Computed values

Task: estimate the r²SCAN result for a neutral Ir-on-Si antisite (6-fold site) in monoclinic IrTiSi2 (P21/m) (relative to the pure elements, supercell of 32 atoms).
Answer: defect formation energy 0.15 eV

Q: What does PET-OMat-S+D3(BJ) (machine-learned potential) give for a neutral Te vacancy defect (site 1 of 3) in monoclinic diarsenic tritelluride (C2/m) (30-atom supercell, As-rich conditions)?
A: The defect formation energy is 1.43 eV.

Q: What does PET-MAD-S 1.6 (machine-learned potential) give for a neutral Sn vacancy defect in zincblende SnGe (32-atom supercell, Sn-rich conditions)?
A: The defect formation energy is 2.92 eV.

Q: What does PBEsol give for a neutral Al vacancy defect in L12 Fe3Al (Pm-3m) (32-atom supercell, Fe-rich conditions)?
A: The defect formation energy is 2.65 eV.

Q: What does PET-OMat-S (machine-learned potential) give for a neutral P-on-As antisite (site 1 of 5) in triclinic In6PAs5 (P1) (relative to the pure elements, supercell of 24 atoms)?
A: The defect formation energy is 0.05 eV.

Q: What does LDA give for a neutral Al-on-Sc antisite in C15 Al2Sc (Fd-3m) (24-atom supercell, Sc-rich conditions) (remark: doubtful: it includes the strain energy of another functional's geometry)?
A: The defect formation energy is 2.54 eV.

Task: estimate the revPBE+D3(BJ) result for a neutral Si-on-Se antisite in a sheet of HgSiCSe (under +1.5% of biaxial strain in its plane, 36-atom cell, from the pure elements) (remark: doubtful: it includes the strain energy of another functional's geometry).
Answer: defect formation energy 0.57 eV

Q: What does PET-OMat-S (machine-learned potential) give for a neutral Cs vacancy defect in rocksalt caesium chloride (32-atom supercell, Cs-rich conditions)?
A: The defect formation energy is 2.97 eV.

Q: What does SevenNet-l3i5 (machine-learned potential) give for a neutral F interstitial in GeSi3O8 (Cmmm) (24-atom cell, from the pure elements)?
A: The defect formation energy is 3.83 eV.

Task: estimate the PBEsol result for a neutral Si vacancy defect (site 1 of 4) in monoclinic PdPt3Si4 (Pm) (relative to the pure elements, supercell of 32 atoms).
Answer: defect formation energy 1.11 eV

Q: What does vdW-DF-cx give for a neutral native Mg interstitial in trigonal ZnMgSSe (P3m1) (relative to the pure elements, supercell of 48 atoms) (remark: doubtful: it includes the strain energy of another functional's geometry)?
A: The defect formation energy is 1.37 eV.

Task: estimate the LDA result for a neutral N vacancy defect (site 6 of 16) in triclinic Si9Ge3N16 (P1) (relative to the pure elements, supercell of 28 atoms) (remark: doubtful).
Answer: defect formation energy 4.74 eV

Task: estimate the PBE+D3(BJ) result for a neutral native F interstitial in tetragonal potassium tetrafluoroaurate(III) (I4/mcm) (relative to the pure elements, supercell of 24 atoms).
Answer: defect formation energy 0.36 eV

Task: estimate the PBE result for a neutral Zr vacancy defect in rocksalt zirconium(III) nitride (32-atom supercell, Zr-rich conditions).
Answer: defect formation energy 3.04 eV

Task: estimate the PBEsol result for a neutral Sr vacancy in Sr2BN2Br (R-3m) (24-atom cell, from the pure elements).
Answer: defect formation energy 6.62 eV

Task: estimate the r²SCAN result for a neutral Te vacancy defect (site 2 of 5) in rhombohedral Ga7Te10 (R32) (34-atom supercell, Te-rich conditions).
Answer: defect formation energy 1.21 eV

Q: What does r2SCAN+rVV10 give for a neutral Cl vacancy defect in orthorhombic PbFCl (Pmmn) (referenced to the elemental phases, 24 atoms per supercell, biaxial ε∥ = -2% in (100)) (remark: doubtful: it includes the strain energy of another functional's geometry)?
A: The defect formation energy is 4.08 eV.

Task: estimate the PBE result for a neutral Sc-on-Al antisite in monoclinic AlInSc2N4 (Cm) (relative to the pure elements, supercell of 32 atoms).
Answer: defect formation energy -1.85 eV

Task: estimate the LDA result for a neutral Si-on-Sn antisite (site 2 of 5) in Sn5Si (P-3m1) (36-atom cell, Sn-rich) (remark: doubtful: it includes the strain energy of another functional's geometry).
Answer: defect formation energy -0.13 eV

Task: estimate the PBEsol result for a neutral Hf vacancy in HfTaSi2 (P4/mmm) (32-atom cell, from the pure elements).
Answer: defect formation energy 2.77 eV

Task: estimate the PBE+D3(BJ) result for a neutral W-on-Mo antisite in trigonal MoWS2Se2 (P3m1) (relative to the pure elements, supercell of 24 atoms).
Answer: defect formation energy 0.26 eV

Task: estimate the LDA result for a neutral Sn-on-Te antisite in rocksalt stannous telluride (32-atom supercell, Sn-rich conditions) (remark: doubtful: it includes the strain energy of another functional's geometry).
Answer: defect formation energy 0.58 eV

Task: estimate the PBE result for a neutral H interstitial in Al2AsSb (R3m) (28-atom cell, from the pure elements) (remark: doubtful: it includes the strain energy of another functional's geometry).
Answer: defect formation energy 1.36 eV

Task: estimate the PBE+D3(BJ) result for a neutral Ga-on-P antisite in zincblende gallium monophosphide (F-43m) (32-atom supercell, P-rich conditions) (remark: doubtful: it includes the strain energy of another functional's geometry).
Answer: defect formation energy 3.61 eV